CrAlCu2O4 in P-3m1, 300 K by r2SCAN+U => cubic anharmonic force as a percentage of the harmonic force at classical thermal displacements 14, Γ_4ph as a percentage of Γ_total for heat-carrying phonons 9, coherence contribution to lattice thermal conductivity in percent 1
A15 Mo3Ge in Pm-3n, 600 K by DFT-r2SCAN => cubic anharmonic force as a percentage of the harmonic force at classical thermal displacements 15, Γ_4ph as a percentage of Γ_total for heat-carrying phonons 10, coherence contribution to lattice thermal conductivity in percent 4
BiLaO4 in P2_1/c, 300 K by DFT-r2SCAN => cubic anharmonic force as a percentage of the harmonic force at classical thermal displacements 16, Γ_4ph as a percentage of Γ_total for heat-carrying phonons 7, coherence contribution to lattice thermal conductivity in percent 9
Sr3Al3Ge2SbO14 in P321, at 600 K by DFT-r2SCAN => cubic anharmonic force as a percentage of the harmonic force at classical thermal displacements 21, Γ_4ph as a percentage of Γ_total for heat-carrying phonons 24, coherence contribution to lattice thermal conductivity in percent 46
ordered MgTe0.5Se0.5 in I-42d, 300 K by r2SCAN+rVV10 => cubic anharmonic force as a percentage of the harmonic force at classical thermal displacements 22, Γ_4ph as a percentage of Γ_total for heat-carrying phonons 14, coherence contribution to lattice thermal conductivity in percent 1
Bi2MgSr2 in Cmc2_1, 600 K by r2SCAN+rVV10 => cubic anharmonic force as a percentage of the harmonic force at classical thermal displacements 27, Γ_4ph as a percentage of Γ_total for heat-carrying phonons 14, coherence contribution to lattice thermal conductivity in percent 12
ordered MoSe0.5S1.5 in P3m1, 300 K by r2SCAN+rVV10 => cubic anharmonic force as a percentage of the harmonic force at classical thermal displacements 12, Γ_4ph as a percentage of Γ_total for heat-carrying phonons 2, coherence contribution to lattice thermal conductivity in percent 0.00
YB12 (yttrium dodecaboride) in Fm-3m, 600 K by DFT-r2SCAN => cubic anharmonic force as a percentage of the harmonic force at classical thermal displacements 19, Γ_4ph as a percentage of Γ_total for heat-carrying phonons 5, coherence contribution to lattice thermal conductivity in percent 9
PtMnBaO6 in P312, 300 K by DFT-r2SCAN => cubic anharmonic force as a percentage of the harmonic force at classical thermal displacements 15, Γ_4ph as a percentage of Γ_total for heat-carrying phonons 8, coherence contribution to lattice thermal conductivity in percent 3
tetragonal inverse spinel zinc germanate, 300 K by DFT-r2SCAN => cubic anharmonic force as a percentage of the harmonic force at classical thermal displacements 14, Γ_4ph as a percentage of Γ_total for heat-carrying phonons 5, coherence contribution to lattice thermal conductivity in percent 5
MnLa3S6 in Cmc2_1, 300 K by r2SCAN+rVV10 => cubic anharmonic force as a percentage of the harmonic force at classical thermal displacements 22, Γ_4ph as a percentage of Γ_total for heat-carrying phonons 5, coherence contribution to lattice thermal conductivity in percent 12
perovskite TmLaO3, 300 K by DFT-r2SCAN => cubic anharmonic force as a percentage of the harmonic force at classical thermal displacements 15, Γ_4ph as a percentage of Γ_total for heat-carrying phonons 19, coherence contribution to lattice thermal conductivity in percent 17
ZnCa2O3 in Cmc2_1, 300 K by DFT-r2SCAN => cubic anharmonic force as a percentage of the harmonic force at classical thermal displacements 20, Γ_4ph as a percentage of Γ_total for heat-carrying phonons 5, coherence contribution to lattice thermal conductivity in percent 3
UNa2Te2O10 in C2/m, 300 K by DFT-r2SCAN => cubic anharmonic force as a percentage of the harmonic force at classical thermal displacements 15, Γ_4ph as a percentage of Γ_total for heat-carrying phonons 18, coherence contribution to lattice thermal conductivity in percent 13
BiCdO2Cl in P21/m, at 300 K by r2SCAN+rVV10 => cubic anharmonic force as a percentage of the harmonic force at classical thermal displacements 17, Γ_4ph as a percentage of Γ_total for heat-carrying phonons 14, coherence contribution to lattice thermal conductivity in percent 8
MgB2O4 (magnesium metaborate) in Pbcn, 300 K by DFT-r2SCAN => cubic anharmonic force as a percentage of the harmonic force at classical thermal displacements 13, Γ_4ph as a percentage of Γ_total for heat-carrying phonons 13, coherence contribution to lattice thermal conductivity in percent 9